Computed values

an O vacancy near the interface of orthorhombic Hf0.5Zr0.5O2(100) on amorphous SiO2 (4.4 Å into the amorphous SiO2 from interface 1, at a site bonded to 2 Si) was studied in HISS (remark: one site in one model; a metastable level in HSE06; not converged with the cell's size; the same calculation in HSE06 missed its lab check), where its ε(+2/+1) − E_VBM (orthorhombic Hf0.5Zr0.5O2) equals 4.89 eV.